## Zr$_{2}$Si$_{2}$AsS (space group #129)
DFT (r2SCAN) results
calculated band gap E$_{g}$: 0.00 eV

## Be4Si4SbAs7 (space group P1)
hybrid DFT (HSE06) results
calculated band gap E$_{g}$: 1.26 eV

## GaTaO$_{3}$ (space group #160)
hybrid DFT (HSE06) results
calculated band gap E$_{g}$: 2.16 eV

## RbTlTi$_{2}$O$_{5}$ (space group #14)
hybrid DFT (HSE06) results
calculated band gap E$_{g}$: 4.49 eV